Simulation summary

Within harmonic transition-state theory on RPBE//rev-vdW-DF2, the surface step CH3C* + O* → CH2C* + OH* on the (321) face of molybdenum is found to have a log10 of the forward rate constant in s⁻¹ (200 °C, per site at unit coverages) of 0.6, a log10 of the forward rate constant in s⁻¹ (300 °C, per site at unit coverages) of 2.8, a log10 of the forward rate constant in s⁻¹ (400 °C, per site at unit coverages) of 4.3 and a log10 of the backward rate constant in s⁻¹ (300 °C, per site at unit coverages) of 4.3.
the dissociation of adsorbed NH3 into adsorbed NH2 and H on the Hf/N-terminated HfN(100) surface was studied in harmonic transition-state theory on rev-vdW-DF2 (remark: this method missed its lab check on barriers; the program warned about an electronic state), where its log10 of the forward rate constant in s⁻¹ (200 °C) equals 2.7, its log10 of the forward rate constant in s⁻¹ (300 °C) equals 4.3, its log10 of the forward rate constant in s⁻¹ (400 °C) equals 5.4, its log10 of the backward rate constant in s⁻¹ (300 °C, per site at unit coverages) equals 0.3 and its log10 of the reaction probability per collision from the gas (300 °C) equals -2.0.
Within harmonic transition-state theory on rev-vdW-DF2, the reaction SiH2I* → SiHI* + H* on Si-terminated ZrSi2(021) (axes c < a < b) (remark: this method missed its lab check on barriers) is found to have a log10 of the forward rate constant in s⁻¹ (200 °C) of 8.4, a log10 of the forward rate constant in s⁻¹ (300 °C) of 9.2, a log10 of the forward rate constant in s⁻¹ (400 °C) of 9.7 and a log10 of the backward rate constant in s⁻¹ (300 °C, per site at unit coverages) of 5.8.
Within harmonic transition-state theory on RPBE//rev-vdW-DF2, conversion of the ring species cyclo[CCCH2CH2CCCH2CH]* to cyclo[CCCH2CHCCCHCH2]* with release of H* onto Ir(211) is found to have a log10 of the forward rate constant in s⁻¹ (200 °C) of 4.5, a log10 of the forward rate constant in s⁻¹ (300 °C) of 6.0, a log10 of the forward rate constant in s⁻¹ (400 °C) of 7.0 and a log10 of the backward rate constant in s⁻¹ (300 °C, per site at unit coverages) of 4.2.
the reaction CCHCHCCC* → CCHCHCC* + C* on Ru(10-11) was studied in harmonic transition-state theory on rev-vdW-DF2 (remark: this method missed its lab check on barriers), where its log10 of the forward rate constant in s⁻¹ (200 °C) equals 0.8, its log10 of the forward rate constant in s⁻¹ (300 °C) equals 3.0, its log10 of the forward rate constant in s⁻¹ (400 °C) equals 4.5 and its log10 of the backward rate constant in s⁻¹ (300 °C, per site at unit coverages) equals 0.0.
the bond scission of adsorbed CH3O that gives HCHO* and H* on platinum (111) was studied in harmonic transition-state theory on rev-vdW-DF2 (remark: this method missed its lab check on barriers), where its log10 of the forward rate constant in s⁻¹ (200 °C) equals 11.8, its log10 of the forward rate constant in s⁻¹ (300 °C) equals 12.0, its log10 of the forward rate constant in s⁻¹ (400 °C) equals 12.1 and its log10 of the backward rate constant in s⁻¹ (300 °C, per site at unit coverages) equals 7.9.
the reaction AlCl2* → AlCl* + Cl* on Al/Sc-terminated Al3Sc(111) was studied in harmonic transition-state theory on rev-vdW-DF2 (remark: this method missed its lab check on barriers), where its log10 of the forward rate constant in s⁻¹ (200 °C) equals 10.6, its log10 of the forward rate constant in s⁻¹ (300 °C) equals 11.0, its log10 of the forward rate constant in s⁻¹ (400 °C) equals 11.3 and its log10 of the backward rate constant in s⁻¹ (300 °C, per site at unit coverages) equals 10.3.
the bond scission of adsorbed CF2O that gives CF2* and O* on tungsten (110) was studied in harmonic transition-state theory on RPBE//rev-vdW-DF2, where its log10 of the forward rate constant in s⁻¹ (200 °C) equals 12.7, its log10 of the forward rate constant in s⁻¹ (300 °C) equals 12.7, its log10 of the forward rate constant in s⁻¹ (400 °C) equals 12.8, its log10 of the backward rate constant in s⁻¹ (300 °C, per site at unit coverages) equals 2.1 and its log10 of the reaction probability per collision from the gas (300 °C) equals -0.7.
SiClI3(ads) → SiI3(ads) + Cl(ads) on Si-terminated PtSi(011) (axes b < a < c) was studied in harmonic transition-state theory on optB88-vdW//rev-vdW-DF2 (remark: the same calculation in rev-vdW-DF2 missed its lab check on barriers; a pose with a barely broken bond is lower; the path may rise further; it probably has a faster way to split; only an estimate, as no saddle converged), where its log10 of the forward rate constant in s⁻¹ (200 °C) equals 12.2, its log10 of the forward rate constant in s⁻¹ (300 °C) equals 12.3, its log10 of the forward rate constant in s⁻¹ (400 °C) equals 12.4 and its log10 of the backward rate constant in s⁻¹ (300 °C, per site at unit coverages) equals -1.2.
Within harmonic transition-state theory on RPBE//rev-vdW-DF2, CHCCH* dissociation into CHC* and CH* on Rh(211) (remark: DFT didn't follow the whole path) is found to have a log10 of the forward rate constant in s⁻¹ (200 °C) of 5.6, a log10 of the forward rate constant in s⁻¹ (300 °C) of 6.9, a log10 of the forward rate constant in s⁻¹ (400 °C) of 7.8 and a log10 of the backward rate constant in s⁻¹ (300 °C, per site at unit coverages) of 1.4.
Within harmonic transition-state theory on RPBE//rev-vdW-DF2, cyclo[CCCHCHCH]* ⟶ CHCHCHCC* on NiSi(111) with mixed Ni/Si termination (remark: the surface itself rearranges) is found to have a log10 of the forward rate constant in s⁻¹ (200 °C) of -10.8, a log10 of the forward rate constant in s⁻¹ (300 °C) of -6.7, a log10 of the forward rate constant in s⁻¹ (400 °C) of -3.7 and a log10 of the backward rate constant in s⁻¹ (300 °C) of 1.9.
Within harmonic transition-state theory on RPBE//rev-vdW-DF2, the dissociation of SiF2I* into SiFI* and F* on Si-terminated hexagonal MoSi2(10-11) is found to have a log10 of the forward rate constant in s⁻¹ (200 °C) of 9.4, a log10 of the forward rate constant in s⁻¹ (300 °C) of 9.9 and a log10 of the forward rate constant in s⁻¹ (400 °C) of 10.2.
the reaction cyclo[C(CH2CH3)(SiI)CHCHCHCH]* → cyclo[C(CH2CH3)(Si)CHCHCHCH]* + I* on Si-terminated CoSi2(111) was studied in harmonic transition-state theory on RPBE//rev-vdW-DF2 (remark: the saddle has no imaginary mode on a rigid slab; an earlier saddle may be higher), where its log10 of the forward rate constant in s⁻¹ (200 °C) equals 12.2, its log10 of the forward rate constant in s⁻¹ (300 °C) equals 12.6, its log10 of the forward rate constant in s⁻¹ (400 °C) equals 12.8 and its log10 of the backward rate constant in s⁻¹ (300 °C, per site at unit coverages) equals 3.0.
Within harmonic transition-state theory on r2SCAN+rVV10//rev-vdW-DF2, the dissociation of adsorbed AlClF into adsorbed AlF and Cl on the Al/Rh-terminated RhAl(110) surface (remark: the same calculation in rev-vdW-DF2 missed its lab check on barriers) is found to have a log10 of the forward rate constant in s⁻¹ (200 °C) of 10.4, a log10 of the forward rate constant in s⁻¹ (300 °C) of 10.8, a log10 of the forward rate constant in s⁻¹ (400 °C) of 11.2 and a log10 of the backward rate constant in s⁻¹ (300 °C, per site at unit coverages) of 10.4.
Within harmonic transition-state theory on r2SCAN+rVV10//rev-vdW-DF2, the reaction Ti(CH3)(NH3)Cp2* → Ti(CH3)(NH2)Cp2* + H* on N/Ti-terminated TiN(100) (remark: the same calculation in rev-vdW-DF2 missed its lab check on barriers) is found to have a log10 of the forward rate constant in s⁻¹ (200 °C) of 7.2, a log10 of the forward rate constant in s⁻¹ (300 °C) of 8.1, a log10 of the forward rate constant in s⁻¹ (400 °C) of 8.8 and a log10 of the backward rate constant in s⁻¹ (300 °C, per site at unit coverages) of 4.6.
SiH3SiHSiH3* → SiH3SiH* + SiH3* on Ru/Si-terminated RuSi(110) with the CsCl structure was studied in harmonic transition-state theory on optB88-vdW//rev-vdW-DF2 (remark: the same calculation in rev-vdW-DF2 missed its lab check on barriers; a bond is so stretched that an adsorbate may be little more than its pieces; the surface itself rearranges; only an estimate, as no saddle converged), where its log10 of the forward rate constant in s⁻¹ (200 °C) equals 8.0, its log10 of the forward rate constant in s⁻¹ (300 °C) equals 8.7, its log10 of the forward rate constant in s⁻¹ (400 °C) equals 9.3 and its log10 of the backward rate constant in s⁻¹ (300 °C, per site at unit coverages) equals 7.2.
Within harmonic transition-state theory on rev-vdW-DF2, the elementary step MoO2Br2* → MoOBr2* + O* on β-Mo2N(001) (Mo/N termination) (remark: this method missed its lab check on barriers; it probably has a faster way to split; further bonds break past the saddle) is found to have a log10 of the forward rate constant in s⁻¹ (200 °C) of -3.5, a log10 of the forward rate constant in s⁻¹ (300 °C) of -0.5, a log10 of the forward rate constant in s⁻¹ (400 °C) of 1.6, a log10 of the backward rate constant in s⁻¹ (300 °C, per site at unit coverages) of 9.9 and a log10 of the reaction probability per collision from the gas (300 °C) of 0.0.
the TaN(10-11) surface reaction Ta(CH3O)3(NH2)* → Ta(CH3O)3(NH)* + H* (ε phase, N-terminated slab) was studied in harmonic transition-state theory on r2SCAN+rVV10//rev-vdW-DF2 (remark: the same calculation in rev-vdW-DF2 missed its lab check on barriers; a stray imaginary mode, so a lower structure may lie near), where its log10 of the forward rate constant in s⁻¹ (200 °C) equals 3.4, its log10 of the forward rate constant in s⁻¹ (300 °C) equals 5.2, its log10 of the forward rate constant in s⁻¹ (400 °C) equals 6.5 and its log10 of the backward rate constant in s⁻¹ (300 °C, per site at unit coverages) equals -3.5.
the reaction N2* → 2 N* on Si-terminated MnP-type RhSi(011) (axes b < a < c) was studied in harmonic transition-state theory on RPBE//rev-vdW-DF2 (remark: a much lower path may exist), where its log10 of the forward rate constant in s⁻¹ (200 °C) equals -28.0, its log10 of the forward rate constant in s⁻¹ (300 °C) equals -21.5, its log10 of the forward rate constant in s⁻¹ (400 °C) equals -17.0, its log10 of the backward rate constant in s⁻¹ (300 °C, per site at unit coverages) equals -0.8 and its log10 of the reaction probability per collision from the gas (300 °C) equals -35.2.
Within harmonic transition-state theory on RPBE//rev-vdW-DF2, CH3CH2CH3* → CH3CH2CH2* + H* on the Al-terminated θ-CuAl2(001) surface (remark: the reactant is unbound in this method, so this means little) is found to have a log10 of the forward rate constant in s⁻¹ (200 °C) of -3.1, a log10 of the forward rate constant in s⁻¹ (300 °C) of -0.5 and a log10 of the forward rate constant in s⁻¹ (400 °C) of 1.4.
the reaction SiF2N(CH3)2* → N(CH3)2* + SiF2* on Si-terminated NbSi2(10-12) was studied in harmonic transition-state theory on r2SCAN+rVV10//rev-vdW-DF2 (remark: the same calculation in rev-vdW-DF2 missed its lab check on barriers), where its log10 of the forward rate constant in s⁻¹ (200 °C) equals 2.4, its log10 of the forward rate constant in s⁻¹ (300 °C) equals 4.4, its log10 of the forward rate constant in s⁻¹ (400 °C) equals 5.8 and its log10 of the backward rate constant in s⁻¹ (300 °C, per site at unit coverages) equals 7.5.
Within harmonic transition-state theory on r2SCAN+rVV10//rev-vdW-DF2, the splitting of adsorbed CH2NH into adsorbed CH2N and one hydrogen adatom on the silicon-terminated (210) face of TiSi (axis lengths b < c < a) (remark: the same calculation in rev-vdW-DF2 missed its lab check on barriers) is found to have a log10 of the forward rate constant in s⁻¹ (200 °C) of 5.4, a log10 of the forward rate constant in s⁻¹ (300 °C) of 6.9, a log10 of the forward rate constant in s⁻¹ (400 °C) of 7.9, a log10 of the backward rate constant in s⁻¹ (300 °C, per site at unit coverages) of 2.6 and a log10 of the reaction probability per collision from the gas (300 °C) of 0.0.
the reaction cyclo[CH(O)CHCHCHCHCHCHCH]* → cyclo[CHCHCHCHCHCHCHCH]* + O* on Cu(111) was studied in harmonic transition-state theory on rev-vdW-DF2 (remark: this method missed its lab check on barriers), where its log10 of the forward rate constant in s⁻¹ (200 °C) equals 9.8, its log10 of the forward rate constant in s⁻¹ (300 °C) equals 10.5, its log10 of the forward rate constant in s⁻¹ (400 °C) equals 10.9 and its log10 of the backward rate constant in s⁻¹ (300 °C, per site at unit coverages) equals 4.4.
Within harmonic transition-state theory on RPBE//rev-vdW-DF2, the reaction AlH(CH3)2Br* → AlH(CH3)2* + Br* on Al-terminated γ-TiAl(110) (remark: a bond is so stretched that an adsorbate may be little more than its pieces; the barrier may be far too high, as the path may not begin at the reactant's lowest pose; an earlier saddle may be higher) is found to have a log10 of the forward rate constant in s⁻¹ (200 °C) of 8.8, a log10 of the forward rate constant in s⁻¹ (300 °C) of 9.6 and a log10 of the forward rate constant in s⁻¹ (400 °C) of 10.1.
Within harmonic transition-state theory on optB88-vdW//rev-vdW-DF2, the splitting of adsorbed CH2NH into adsorbed CHNH and one hydrogen adatom on the silicon-terminated (210) face of HfSi (axis lengths b < c < a) (remark: the same calculation in rev-vdW-DF2 missed its lab check on barriers) is found to have a log10 of the forward rate constant in s⁻¹ (200 °C) of 6.5, a log10 of the forward rate constant in s⁻¹ (300 °C) of 7.6, a log10 of the forward rate constant in s⁻¹ (400 °C) of 8.5, a log10 of the backward rate constant in s⁻¹ (300 °C, per site at unit coverages) of 8.5 and a log10 of the reaction probability per collision from the gas (300 °C) of 0.0.
Within harmonic transition-state theory on r2SCAN+rVV10//rev-vdW-DF2, the elementary step TiF4(ads) + H(ads) → TiF3(ads) + HF(ads) on the Al-terminated (110) surface of Al3Ti (remark: the same calculation in rev-vdW-DF2 missed its lab check on barriers; may include the slab's own magnetism; the saddle is only one stage's, and another may be higher; DFT didn't follow the whole path) is found to have a log10 of the forward rate constant in s⁻¹ (200 °C, per site at unit coverages) of -11.1, a log10 of the forward rate constant in s⁻¹ (300 °C, per site at unit coverages) of -6.5, a log10 of the forward rate constant in s⁻¹ (400 °C, per site at unit coverages) of -3.3 and a log10 of the backward rate constant in s⁻¹ (300 °C, per site at unit coverages) of 11.3.
Within harmonic transition-state theory on rev-vdW-DF2, the reaction Ta(CH3)4Cl* → Ta(CH3)3Cl* + CH3* on Al-terminated Al3Ta(110) (remark: this method missed its lab check on barriers; the barrier may be too low, as DFT didn't follow the whole path) is found to have a log10 of the forward rate constant in s⁻¹ (200 °C) of 12.4, a log10 of the forward rate constant in s⁻¹ (300 °C) of 12.5, a log10 of the forward rate constant in s⁻¹ (400 °C) of 12.6 and a log10 of the backward rate constant in s⁻¹ (300 °C, per site at unit coverages) of 2.4.